Calculated properties

We ran r2SCAN molecular dynamics on one impact of a neutral 25 eV Ne atom on reconstructed β-Si₃N₄(0001) surface, free of adsorbates (normal incidence, impact line 1.78 Å from a N atom 0.8 Å below the top and 0.46 Å from a Si atom 1.9 Å below the top, slab at 0 K, at peak force on the projectile) (remark: one trajectory, not a mean) and found that its force on the projectile is 43.8 eV/Å, its distance from the projectile to the nearest Si atom is 1.23 Å, its depth of the projectile (below the host's highest atom, negative above it) is 0.90 Å and its kinetic energy of the projectile is 6.50 eV.
We ran r2SCAN on an O atom (bonded to 1 Ga and 3 Zn; 3.04 Å from the defect) at an O vacancy (charge 0; the missing O was bonded to 1 Ga and 2 Zn; nearest metals Ga at 1.5 Å, Zn at 1.6 Å, Zn at 1.7 Å, Zn at 3.5 Å and Zn at 3.6 Å) in amorphous Ga-Zn oxide (Ga:Zn = 1:1) (remark: not checked against measurements; a learned potential made the glass; with the core hole its sign may differ) and found that its initial-state O 1s binding-energy shift (relative to its element's mean in the defect-free film) is 0.09 eV and its initial-state O 1s binding-energy shift (relative to the same atom without the defect) is 0.07 eV.
We ran RPBE on NbN (Fm-3m) (under a constant hydrostatic pressure of 8 GPa, in shear on (110) along [1-10], other stresses relaxed, stress and strain counted from the hydrostatic state) (remark: in r2SCAN the structure is unstable, or nearly so, even before it's strained) and found that its true shear stress (at 21% shear strain) is 26.3 GPa and its true shear stress (at 24.5% shear strain) is 20.8 GPa.
When 2H-MoSe2 (P63/mmc) with Re on 4.17% of the Mo sites (6.7×10²⁰ cm⁻³) (bulk layered crystal, periodic array of neutral dopants, at the undoped r2SCAN+rVV10 lattice, no spin-orbit coupling) is calculated with HSE06 on r2SCAN+rVV10 geometries (remark: this method missed its lab check), the optical effective mass along c (undoped host with as many electrons in rigid bands) is 0.558 m_e and the optical effective mass perpendicular to c (undoped host with as many electrons in rigid bands) is 0.662 m_e.
When an O vacancy with added 2 F (charge 0; 0.3 Å into the amorphous HfO2 from the interface; nearest its centre are F at 0.9 Å, F at 1.6 Å and In at 2.3 Å) in a stack of amorphous InGa₃Zn₂O₈ with an amorphous HfO₂ overlayer is calculated with PBEsol on HSE06 geometries (remark: atoms' shifts narrowly missed their lab check; one small model of the interface), the initial-state O 1s binding-energy shift caused by the defect (one atom 2.9 Å from the defect's centre) is -0.03 eV, the initial-state Hf 4f binding-energy shift caused by the defect (one atom 2.9 Å from the defect's centre) is -0.08 eV, the initial-state O 1s binding-energy shift caused by the defect (one atom 3.0 Å from the defect's centre, the 3rd highest in value of 3 sorts there) is -0.26 eV, the initial-state O 1s binding-energy shift caused by the defect (one atom 3.0 Å from the defect's centre, the 2nd highest in value of 3 sorts there) is -0.04 eV, the initial-state O 1s binding-energy shift caused by the defect (one atom 3.0 Å from the defect's centre, the highest in value of 3 sorts there) is 0.13 eV and the initial-state O 1s binding-energy shift caused by the defect (one atom 3.3 Å from the defect's centre) is -0.54 eV.
When an O atom (bonded to 4 Zn; 3.78 Å from the defect) at interstitial H (charge -1; as a hydroxyl; nearest metals Zn at 2.5 Å, In at 2.5 Å, Zn at 2.6 Å, In at 2.7 Å and Zn at 2.7 Å) in a-In-Zn-O (cation ratio In:Zn = 1:3) is calculated with LAK on r2SCAN geometries (remark: such values missed their lab check; a learned potential made the glass; it may ionize in a larger cell; metals trap two of the electrons, and in HSE06 such forms are almost never as stable as charge +1), the quadrupole coupling C_Q of ¹⁷O is -1.81 MHz.
We ran PBEsol + Landauer transport on Sn in bcc Mo (at the Σ7 (321)[1̄11] STGB) (substituted for Mo, areal solute concentration 5.38 atoms/nm²) (remark: the same calculation in r2SCAN missed its lab check on pure metals' clean boundaries; the solute changed the boundary's structure; may not be converged) and found that its specific resistance added to the clean boundary's is 0.324 fΩ m², its specific resistance is 1.06 fΩ m², its mean electron reflection probability is 56.7 % and its Landauer conductance per area is 0.5336 ×10¹⁵ S/m².
We ran r2SCAN on diffusion of the interstitial O along the coincidence interface of RuAl(110) with Ti(0001) (10:18 coincidence cell, rotation angle 5.3°, Ti strained by -2.2% and -4.2%) (remark: this method missed its lab check; an idealized interface; the defect probably lies lower away from the interface) and found that its segregation energy from the same defect in bulk RuAl (negative if bound) is -2.90 eV.
We ran r2SCAN+rVV10 on rev-vdW-DF2 geometries on an ordered monolayer of the carboxylic acid C5H10O2 (R-COOH → RCOO* + ½ H2, R = butyl) on clean tetragonal W₂N(001) with the β-Mo₂N structure (areal density 3.64 nm⁻², 2-molecule supercell) (remark: not checked against measurements) and found that its work function of the uncoated surface is 3.92 eV.
We ran LAK on r2SCAN geometries on an O atom (bonded to 3 Ga; 2.53 Å from the defect) at an O vacancy holding two H (charge 0; as two H on metals; the missing O was bonded to 3 Ga; nearest metals Ga at 2.0 Å, Ga at 2.1 Å, Ga at 2.5 Å, Ga at 3.4 Å and In at 3.5 Å) in a-In-Ga-O (cation ratio In:Ga = 1:5) (remark: such values missed their lab check; a learned potential made the glass) and found that its quadrupole coupling C_Q of ¹⁷O is 5.85 MHz.
When a Mn dopant on a Ga site complexed with the N vacancy in wurtzite GaN (#186) (total magnetization (μB): 4 for q = +1, 5 for q = 0, metastable minimum for q = +1) is calculated with DD-r2SCAN (remark: such barriers missed their lab check, and real ones can be far lower), the classical capture barrier from the configuration-coordinate curves (electron capture at charge +1) is 1.11 eV, the Marcus capture barrier (electron capture at charge +1) is 1.51 eV and the Marcus capture barrier (hole capture at charge 0) is 0.04 eV.
We ran HSE06 on a Be dopant on an Al site complexed with the H interstitial in wurtzite AlN (#186) (charge -1, spin 1/2, about Cs symmetry, nucleus: Be with 4 N at 1.81 to 1.86 Å, part of the defect, 2.37 Å from the atom with the most spin) (remark: this charge is never the stable one) and found that its principal ⁹Be hyperfine value (smallest in size) is -0.33 MHz, its principal ⁹Be hyperfine value (middle in size) is -0.80 MHz and its principal ⁹Be hyperfine value (largest in size) is -1.93 MHz.
When the reaction W-O + H2O → W-OH + H-O of one molecule with one W-O bond in glassy WO₃ (one bond selected for low ETS, r = 1.76 Å, CN(attacked W) = 5 O, CN(leaving O) = 2 W, θ(W–O–W) = 126°) is calculated with r2SCAN on r2SCAN+rVV10 geometries (remark: barely checked against measurements; a learned potential made the glass; other bonds change too; its cells are open ones, with large voids; probably about 0.2 eV too low, to judge by coupled cluster on molecules; the search is unsure in glasses with a metal), the transition-state energy (relative to the free gas and the empty glass) is -0.25 eV and the activation barrier (from the molecule's lowest state beside the bond) is 0.38 eV.
We ran DD-r2SCAN on a Ba dopant on a Zr site in monoclinic ZrO₂ (#14) (spin magnetic moments of 1 and 0 μB in charge states +1 and 0, respectively) (remark: the same atoms are lower as another defect) and found that its mass-weighted displacement ΔQ between the charge states (+1/0) is 2.53 amu^½ Å and its largest displacement of an atom between the charge states (+1/0) is 0.32 Å.
We ran binary-encounter-Bethe (BEB) theory on G0W0 levels//ωB97X-D3(BJ) on gaseous PH2(OSiMe3) (name: (trimethylsiloxy)phosphine) (remark: this method missed its lab check) and found that its peak total electron-impact ionization cross section is 18.6 Å².
When the reaction N2H4* → 2 NH2* on Ir(111) precovered with 1.9 (Cp) per nm² (1.61 nm² cell) is calculated with harmonic transition-state theory on RPBE//rev-vdW-DF2 (remark: the layer has a lower arrangement that the search missed), the log10 of the forward rate constant in s⁻¹ (200 °C) is 6.2, the log10 of the forward rate constant in s⁻¹ (300 °C) is 7.2 and the log10 of the forward rate constant in s⁻¹ (400 °C) is 7.9.
When HCOO adsorbed on Ru(0001) precovered with 5.9 CH3 per nm² (1.02 nm² cell) is calculated with rev-vdW-DF2 (remark: this method missed its lab check on clean surfaces), the formation energy (against H2O(g), CH4(g) and H2(g)) is 0.50 eV and the change in adsorption energy from the clean surface (positive if weaker) is -0.18 eV.
When antipolar Pbca-Hf₀.₅Zr₀.₅O₂ with 6.25% of the host cations replaced by magnesium and 3.12% of the oxygen sites left vacant to compensate (coherent with the (111) plane of the polar phase at +2% biaxial strain, in its own most stable orientation, one SQS supercell (Hf₁₅Zr₁₅Mg₂O₆₂)) is calculated with r2SCAN+rVV10, the volume per cation site is 33.98 Å³ and the mean in-plane stress (positive if tensile) is 6.6 GPa.
We ran optB88-vdW//rev-vdW-DF2 on the reaction SiH₄* + I* → SiH₃* + HI* on Si-terminated Mo₃Si(110) precovered with 5.9 I per nm² (slab cell with a surface area of 1.35 nm²) (remark: the same calculation in rev-vdW-DF2 missed its lab check on clean surfaces' barriers) and found that its activation barrier from the separately adsorbed reactants is 1.21 eV.
We ran transition-state theory on RPBE with PBEsol's prefactor on a single Zr adatom on Pd(111) (remark: the same calculation in r2SCAN+rVV10 missed its lab check on barriers; the slab's magnetism may be an artefact) and found that its rate per path of hopping in the easiest direction (25 °C) is 6.3e+10 s⁻¹ and its rate per path of hopping in the easiest direction (100 °C) is 1.4e+11 s⁻¹.
When interstitial hydrogen in amorphous indium tungsten zinc oxide (In:W:Zn = 3:1:2) (S1 (155-atom structural model)) is calculated with HSE06 (relaxed in HSE06) (remark: a learned potential made the glass; the activation energy is too high, to judge by measurements on In-Ga-Zn oxides), the long-range migration barrier from the deepest site (charge +1) is 1.10 eV.
When the etch step NF3(g) → F (on 1 Ni) + NF2 (on 1 Ni) (NF3 breaking its N-F bond) on clean NiO(100) (1.38 nm² slab cell) is calculated with transition-state theory on HSE06-D3(BJ)//r2SCAN+rVV10 (remark: not checked against measurements; a spin crossing wasn't calculated; no Hubbard U), the log10 of the rate of crossing the barrier in s⁻¹ (from the gas at 1 Torr, per free site, 25 °C) is -8.5, the log10 of the rate of crossing the barrier in s⁻¹ (from the gas at 1 Torr, per free site, 250 °C) is -4.0, the log10 of the rate of crossing the barrier in s⁻¹ (from the gas at 1 Torr, per free site, 600 °C) is -1.4, the log10 of the rate constant of crossing the barrier in s⁻¹ (from the adsorbed state, 25 °C) is -1.3, the log10 of the rate constant of crossing the barrier in s⁻¹ (from the adsorbed state, 250 °C) is 4.8 and the log10 of the rate constant of crossing the barrier in s⁻¹ (from the adsorbed state, 600 °C) is 8.1.
When the reaction H2O2* → 2 OH* on Rh(111) precovered with 2.5 Me-amd per nm² (1.57 nm² cell, Me-amd: N,N'-dimethylacetamidinate) is calculated with optB88-vdW//rev-vdW-DF2 (remark: the same calculation in rev-vdW-DF2 missed its lab check on clean surfaces' barriers), the activation barrier from the adsorbed reactant is 0.05 eV and the reverse activation barrier from the separately adsorbed products is 2.77 eV.
We ran HISS on a Si dangling bond (backed by two O and one Si) near the interface of SiO2 on Si(111) (1.4 Å into the amorphous SiO2 from interface 1, total charge 0, reaction: Si-H → H in one of that atom's back bonds) (remark: one path at one site in one model; the bonds that change differ from those named; the same calculation in HSE06 missed its lab check) and found that its reaction energy (final less initial state) is 2.13 eV.